Compound	Space group	Case	Method	Remark	Result
AgHgPS4	Pc, no. 7	Sb_S (site 1 of 4), 1/16 substitution	PBEsol	-	total magnetic moment per cell 1 Bohr magnetons; maximum local spin moment 0.226 Bohr magnetons
Ag2CdSiS3Te	Cm, no. 8	Br_Te, 1/4 substitution	r²SCAN+rVV10	doubtful	total magnetic moment per cell 0.167 Bohr magnetons; maximum local spin moment 0.031 Bohr magnetons
BiSbSe2Te	R3m, no. 160	Ti_Sb, x_Ti = 25%	rev-vdW-DF2	doubtful: the moment doesn't fit the electron count, so bands are partly filled on this k-mesh	total magnetic moment per cell 0.871 Bohr magnetons; maximum local spin moment 0.509 Bohr magnetons
ordered MoS0.25Se1.25Te0.5	P3m1, no. 156	neutral V_Mo (site 4 of 4), 36 atoms per supercell	LDA	-	total magnetic moment per cell 0.023 Bohr magnetons; maximum local spin moment 0.004 Bohr magnetons
Sr2H3NO6	P-62m	K substituting for Sr, 1 in 4	r²SCAN+D4	-	total magnetic moment per cell 1 Bohr magnetons; maximum local spin moment 0.070 Bohr magnetons
Sc2Zn2O5	R3m, no. 160	neutral Zn_Sc (5-fold site), 36 atoms per supercell	r²SCAN+rVV10	-	total magnetic moment per cell 1 Bohr magnetons; maximum local spin moment 0.216 Bohr magnetons
Cs2CaSe2	C2/c	As substituting for Se, 1 in 12	PBEsol	-	total magnetic moment per cell 1 Bohr magnetons
FrKCl2	R-3m, no. 166	neutral V_Cl, 28 atoms per supercell	r2SCAN	-	total magnetic moment per cell 1 Bohr magnetons; maximum local spin moment 0.031 Bohr magnetons